## YZr4N4 (space group I4/m), temperature: 1600
PET-MAD, by classical dynamics results
mean linear thermal expansion coefficient from 300 to 1600 K by molecular dynamics with a universal interatomic potential: 9.1 ppm/°C

## Fe₇Ni₅ (space group Cmmm)
DFT-r2SCAN results
magnetization M: 2.0 Bohr magnetons per atom